DFT results

With HSE06, we obtain for Cd$_2$SnO$_4$ (100) [No. 12] (10.0 Å thick) a mean distance to the closest neighbouring atom of 2.071 Å, a film thickness (nucleus to nucleus) of 7.702 Å and a closest atom–atom distance of 1.994 Å.

Calculations on a (10-10) film of CsBr (about 13 Å thick, with potassium in place of the outermost cesium) with PBEsol yield a mean distance to the closest neighbouring atom of 3.398 Å, a distance between the outermost atomic planes of 9.719 Å and a d$_{NN}$ between a substituted site and the rest of the film of 3.252 Å.

Calculations on RuIr$_4$ (10-11) [No. 166] (9.3 Å thick) with r2SCAN yield a mean distance to the closest neighbouring atom of 2.618 Å, a film thickness (nucleus to nucleus) of 8.531 Å and a closest atom–atom distance of 2.585 Å.

Calculations on the (001) surface of Sr2SnS3 [C2/c] (15.9 Å film) with HSE06 yield a mean distance to the closest neighbouring atom of 2.730 Å, a film thickness (nucleus to nucleus) of 14.59 Å and a closest atom–atom distance of 2.573 Å.

Calculations on Pt$_2$Cu (0001) [No. 166] (13.2 Å thick) with r2SCAN yield a mean distance to the closest neighbouring atom of 2.625 Å, a film thickness (nucleus to nucleus) of 10.91 Å and a closest atom–atom distance of 2.617 Å.

Calculations on a (001) film of Sc$_3$Zr$_2$Co$_2$ (slab thickness of about 15 Å, indexed in the ordered cell, Sc atoms nearest the surface replaced with Y) with PBEsol yield a mean distance to the closest neighbouring atom of 2.535 Å, a distance between the outermost atomic planes of 13.99 Å and a d$_{NN}$ between a substituted site and the rest of the film of 2.579 Å.

With r2SCAN, we obtain for a (11-20)-oriented surface of hexagonal C2InSiTi4 [P-6m2] (thickness t = 4.6 Å) a mean distance to the closest neighbouring atom of 2.198 Å, a film thickness (nucleus to nucleus) of 3.251 Å and a closest atom–atom distance of 1.985 Å.

Calculations on the (10-10) surface of GaBiTe2 [R-3m] (3.8 Å film) with r2SCAN yield a mean distance to the closest neighbouring atom of 2.818 Å, a film thickness (nucleus to nucleus) of 3.855 Å and a closest atom–atom distance of 2.593 Å.

Calculations on the (100) surface of CaMgTaN3 [P21/m] (11.5 Å film) with HSE06 yield a mean distance to the closest neighbouring atom of 2.072 Å, a film thickness (nucleus to nucleus) of 10.51 Å and a closest atom–atom distance of 1.821 Å.

Calculations on the (10-10) surface of In3PAs2 [P-3m1] (10.2 Å film) with r2SCAN yield a mean distance to the closest neighbouring atom of 2.668 Å, a film thickness (nucleus to nucleus) of 9.085 Å and a closest atom–atom distance of 2.608 Å.

Calculations on In$_4$GaNAs$_4$ (100) [No. 82] (9.1 Å thick) with r2SCAN yield a mean distance to the closest neighbouring atom of 2.360 Å, a film thickness (nucleus to nucleus) of 7.994 Å and a closest atom–atom distance of 2.165 Å.

With HSE06, we obtain for SrCaMgAsSb (110) [No. 36] (8.7 Å thick) a mean distance to the closest neighbouring atom of 2.752 Å, a film thickness (nucleus to nucleus) of 7.840 Å and a closest atom–atom distance of 2.559 Å.